Simulation summary

r²SCAN gives epsilon-NiIn (P6/mmm) a G-modulus of 58.5 GPa and a Young modulus of 150 GPa.
GGA-PBE predicts that intermetallic LaMgNi (Pnma) has a G-modulus of 14 GPa and a Young modulus of 38 GPa.
r²SCAN predicts that intermetallic Pt2In3 (P-3m1) has a G-modulus of 47 GPa and a Young modulus of 126 GPa.
r²SCAN predicts that CrH (chromium monohydride) (P63/mmc) has a G-modulus of 99 GPa and a Young modulus of 213 GPa.
r²SCAN predicts that the indium aluminum oxide InAlO3 (R3m) has a G-modulus of 96 GPa and a Young modulus of 249 GPa.
GGA-PBE predicts that the tantalum iron boride Ta2FeB2 (P4/mbm) has a G-modulus of 164.9 GPa and a Young modulus of 410 GPa.
r²SCAN gives intermetallic Sc3Zr15In2 (Pm) a G-modulus of 42 GPa and a Young modulus of 109 GPa.
r²SCAN gives the barium lead oxide Ba4Pb3O10 (I4/mmm) a G-modulus of 60 GPa and a Young modulus of 153 GPa.
r²SCAN+rVV10 gives CsNbMo2S6 (P-6) a G-modulus of 18 GPa and a Young modulus of 44 GPa.
r²SCAN predicts that intermetallic Nb2Re (I4/mmm) has a G-modulus of 111 GPa and a Young modulus of 289 GPa.
r²SCAN+rVV10 predicts that BaPdTeO5 (Imma) has a G-modulus of 47 GPa and a Young modulus of 124 GPa.
r²SCAN+rVV10 gives zinc-blende copper(I) hydride (spin-paired calculation) a G-modulus of 38 GPa and a Young modulus of 105 GPa.